Relaxed structures from a DFT study of the asymmetric 90° grain boundary (-7 -4 5)/(1 -2 1) in θ-CuAl2

They can include metastable forms and reference structures, such as a clean host or a free molecule. Learned potentials proposed many of the starting structures, and made any amorphous part.

A form of the boundary (212 Al and 106 Cu atoms), relaxed in r2SCAN:
318
Lattice="9.7691 0 0.0091 -2.8022 15.0747 -0.011 -2.5522 -6.3729 31.2092" pbc="T T T"
Al 2.9 8.81 0.181
Cu -1.304 12.261 0.156
Al 7.203 6.918 0.263
Al 2.916 11.922 0.334
Cu 1.611 6.561 0.411
Al 7.237 10.033 0.449
Cu 4.592 0.885 0.74
Al 6.006 12.581 0.775
Al 8.814 0.547 0.901
Al 0.574 10.687 0.868
Cu 4.782 10.355 1.048
Al 0.595 13.724 1.055
Al 2.128 1.203 1.314
Cu 7.692 4.63 1.307
Al 2.131 4.273 1.432
Al 3.663 14.392 1.491
Al 6.485 2.377 1.603
Cu -1.864 14.054 1.644
Al 5.232 4.915 1.838
Cu 1.078 8.406 1.882
Al -0.196 3.042 2.027
Al -0.197 6.175 2.149
Al 5.278 8.09 2.06
Cu 4.011 2.677 2.193
Al 2.924 6.808 2.53
Al -1.368 8.732 2.5
Cu 4.215 12.138 2.556
Cu 7.121 6.489 2.733
Al -1.314 11.818 2.716
Al 3.009 9.862 2.812
Cu 0.354 0.782 3.107
Al 1.752 12.48 3.165
Al 4.551 0.42 3.296
Al 6.105 10.587 3.251
Cu 0.537 10.246 3.353
Al 6.137 13.606 3.445
Cu 3.407 4.519 3.577
Al 7.653 1.069 3.662
Al 7.649 4.197 3.77
Al -0.581 14.265 3.901
Al 2.226 2.26 3.982
Cu 3.641 13.942 4.04
Al 0.949 4.822 4.158
Cu 6.574 8.353 4.21
Al 5.181 6.208 4.275
Al 5.295 2.915 4.359
Al 1.007 7.946 4.378
Cu -0.251 2.624 4.551
Al -1.304 6.706 4.881
Cu 2.799 6.395 4.982
Al 4.155 8.663 4.982
Cu 0.012 12.038 4.994
Al -1.272 9.812 5.101
Al 4.327 11.781 5.056
Al 1.827 10.356 5.442
Cu 5.868 0.698 5.492
Al 0.308 0.306 5.58
Al -2.471 12.382 5.596
Cu 6.102 10.167 5.899
Al 1.906 13.585 5.896
Al 3.416 4.101 6.016
Cu -0.887 4.457 6.015
Al 3.408 0.969 6.073
Al 6.356 4.855 6.146
Al 7.694 2.211 6.197
Al 7.758 -0.841 6.256
Cu 2.188 -1.216 6.601
Al 6.715 7.874 6.606
Al 1.017 2.741 6.696
Al 1.013 5.982 6.663
Cu 2.373 8.102 6.717
Cu 4.491 6.379 6.804
Cu 5.267 2.628 6.905
Cu 3.719 10.375 6.907
Al -0.097 8.518 7.143
Al 0.521 11.726 7.45
Cu -1.36 6.349 7.478
Cu 5.594 12.073 7.536
Al 5.946 0.33 8.039
Cu 7.318 4.039 8.103
Cu 2.219 4.338 8.123
Al 4.542 8.374 8.123
Al 1.071 0.306 8.194
Al 3.14 12.494 8.266
Al 6.841 10.032 8.379
Al -1.844 12.52 8.495
Al 3.442 2.04 8.579
Al 4.617 4.474 8.636
Al 2.017 9.743 8.629
Al -1.34 1.932 8.729
Al 3.575 -0.963 8.814
Al -0.168 4.606 8.811
Al 6.348 6.358 8.826
Al 2.531 6.621 8.876
Al 8.29 -0.915 8.997
Cu -0.447 10.16 9.067
Cu 4.418 10.477 9.241
Cu 1.083 2.51 9.259
Cu 5.954 2.491 9.312
Al -1.48 8.026 9.569
Cu 4.728 0.726 10.309
Cu -0.104 0.755 10.428
Cu 3.345 8.444 10.355
Al 0.798 11.82 10.455
Al 2.309 4.249 10.62
Al 7.213 4.2 10.638
Al 5.813 11.838 10.616
Al 5.991 -1.454 10.777
Al 5.799 8.872 10.8
Al 1.092 -1.412 10.875
Al 4.582 6.205 10.918
Al 0.83 8.797 10.944
Al 2.315 1.192 11.026
Al -0.249 6.133 10.996
Al 7.14 1.171 11.074
Al -1.617 10.669 11.241
Al 4.65 3.129 11.331
Cu 7.048 6.694 11.321
Al 3.134 10.748 11.342
Al -0.204 3.119 11.367
Cu 3.538 -0.964 11.455
Cu 8.404 -0.936 11.532
Cu 2.158 6.647 11.45
Cu 1.033 4.89 12.724
Cu 5.89 4.926 12.666
Cu -0.431 12.436 12.687
Cu 4.443 12.425 12.712
Al -1.521 8.353 12.801
Al 4.779 0.782 12.888
Al 3.402 8.35 12.893
Al -0.08 0.769 12.962
Al 2.27 2.732 13.243
Al 5.716 10.243 13.173
Al 0.833 10.281 13.168
Al -0.078 -2.237 13.332
Al 4.809 -2.215 13.298
Al 7.151 2.763 13.251
Al -1.463 5.331 13.308
Al 3.447 5.326 13.318
Al 2.285 -0.309 13.647
Al 0.845 7.246 13.611
Al 5.781 7.256 13.576
Al 7.14 -0.298 13.66
Cu -1.607 10.695 13.816
Cu -0.178 3.16 13.884
Cu 4.711 3.156 13.851
Cu 3.271 10.704 13.866
Cu -1.37 1.428 15.043
Cu 3.534 1.42 15.024
Cu -2.775 8.972 14.985
Cu 2.088 8.969 14.983
Al 2.45 -2.648 15.229
Al 5.936 4.908 15.214
Al 7.324 -2.644 15.258
Al 1.045 4.904 15.259
Al -1.514 6.82 15.529
Al 3.362 6.834 15.541
Al -0.1 -0.717 15.573
Al 4.784 -0.729 15.586
Al -0.37 9.431 15.621
Al 4.515 9.419 15.635
Al 1.053 1.868 15.666
Al 5.929 1.882 15.678
Al 3.37 3.798 15.949
Al -2.909 11.345 15.95
Al -1.522 3.794 15.993
Al 1.965 11.35 15.978
Cu 2.327 -0.267 16.225
Cu 7.189 -0.27 16.223
Cu 0.881 7.282 16.183
Cu 5.785 7.274 16.164
Cu 1.144 -2.003 17.342
Cu 4.593 5.542 17.323
Cu 6.021 -1.993 17.392
Cu -0.297 5.546 17.357
Al -2.725 8.999 17.547
Al -1.366 1.446 17.631
Al 3.569 1.455 17.597
Al 2.129 9.01 17.56
Al 0.967 3.376 17.89
Al 5.878 3.37 17.9
Al -0.394 10.917 17.91
Al 4.493 10.938 17.875
Al 3.581 -1.579 18.039
Al -1.302 -1.541 18.035
Al -2.736 5.939 17.957
Al 2.145 5.969 17.964
Al 4.495 7.933 18.245
Al 1.013 0.352 18.314
Al -0.364 7.92 18.32
Al 5.936 0.349 18.407
Cu -0.028 -3.723 18.496
Cu 4.846 -3.734 18.521
Cu -1.476 3.775 18.542
Cu 3.382 3.812 18.483
Cu -3.989 9.638 19.675
Cu 2.257 2.055 19.757
Al 4.618 5.583 19.841
Cu 0.877 9.666 19.753
Al 1.281 -2.046 19.865
Cu -2.633 2.007 19.886
Al -0.235 5.573 19.877
Al 6.031 -1.968 19.966
Al -2.725 7.531 20.133
Al 4.664 2.569 20.211
Al 2.1 7.51 20.181
Al 3.584 -0.095 20.263
Al -0.168 2.497 20.29
Al 3.322 10.114 20.332
Al -1.384 -0.17 20.408
Al -1.576 10.156 20.43
Al -1.399 -3.137 20.592
Al -2.798 4.502 20.569
Al 2.106 4.453 20.588
Al 3.617 -3.118 20.753
Cu 4.518 7.947 20.78
Cu 1.07 0.257 20.852
Cu -0.313 7.976 20.898
Al 5.895 0.676 21.639
Cu -1.539 6.211 21.895
Cu 3.331 6.192 21.949
Cu -0.003 -1.776 21.966
Cu 4.861 -1.458 22.14
Al -3.876 9.617 22.211
Al 1.884 2.081 22.332
Al -1.933 2.344 22.381
Al 4.583 4.095 22.397
Al 0.84 9.665 22.393
Al 5.755 6.77 22.478
Al 2.398 -1.041 22.578
Al -0.202 4.228 22.571
Al 0.973 6.661 22.628
Al 6.259 -3.819 22.712
Al -2.427 -1.331 22.828
Al 1.275 -3.793 22.942
Al 3.344 8.396 23.013
Al -0.128 0.328 23.084
Cu 2.195 4.364 23.085
Cu -2.904 4.663 23.104
Al -1.531 8.372 23.168
Cu -1.179 -3.372 23.671
Cu 5.774 2.353 23.729
Al 3.893 -3.025 23.757
Al 4.511 0.184 24.065
Cu 0.696 -1.673 24.301
Cu -0.852 6.074 24.302
Cu -0.076 2.322 24.403
Cu 2.042 0.6 24.491
Al 3.402 2.719 24.544
Al 3.398 5.961 24.512
Al -2.3 0.828 24.601
Cu 2.227 9.917 24.607
Al -3.279 6.491 25.01
Al -3.344 9.542 24.951
Al -1.942 3.847 25.062
Al 1.007 7.733 25.135
Cu 5.302 4.245 25.193
Al 0.999 4.6 25.191
Al 2.508 -4.883 25.311
Cu -1.687 -1.465 25.308
Al 6.886 -3.68 25.611
Al 4.107 8.395 25.628
Cu -1.453 8.004 25.715
Al 2.588 -1.654 25.765
Al 5.687 -1.11 26.106
Cu 4.403 -3.336 26.213
Al 0.087 -3.08 26.151
Al 0.26 0.039 26.225
Cu 1.616 2.307 26.226
Al 5.718 1.996 26.326
Cu 4.665 6.078 26.656
Al 3.408 0.755 26.83
Al -0.881 5.787 26.848
Al -0.766 2.493 26.932
Cu -2.159 0.348 26.997
Al 3.466 3.879 27.049
Cu 0.774 -5.24 27.167
Al 2.189 6.442 27.225
Al 4.996 -5.563 27.306
Al -3.235 4.505 27.438
Al -3.238 7.633 27.545
Cu 1.007 4.182 27.631
Al -1.722 -4.904 27.763
Cu 3.878 -1.545 27.854
Al -0.136 8.281 27.911
Al 2.662 -3.779 28.043
Al -1.69 -1.885 27.956
Cu 4.06 7.92 28.1
Al 1.406 -1.161 28.395
Al 5.728 -3.116 28.492
Cu -2.706 2.212 28.474
Cu 0.2 -3.436 28.651
Al 5.783 -0.03 28.707
Al 1.49 1.894 28.677
Cu 0.404 6.025 29.015
Al -0.863 0.611 29.147
Al 4.611 2.527 29.058
Al 4.61 5.66 29.18
Cu 3.337 0.295 29.325
Al -0.817 3.787 29.369
Cu 6.278 -5.352 29.564
Al -2.071 6.325 29.604
Al 0.752 -5.691 29.717
Al 2.284 4.429 29.776
Cu -3.277 4.072 29.9
Al 2.286 7.499 29.893
Al 3.82 -5.022 30.152
Cu -0.367 -1.654 30.16
Al 3.841 -1.985 30.339
Al -4.399 8.155 30.307
Al -1.591 -3.88 30.432
Cu -0.177 7.816 30.468
Al -2.822 -1.332 30.758
Cu 2.804 2.141 30.796
Al 1.499 -3.22 30.874
Al -2.788 1.784 30.945
Al 1.514 -0.108 31.026
Cu 5.719 -3.559 31.052
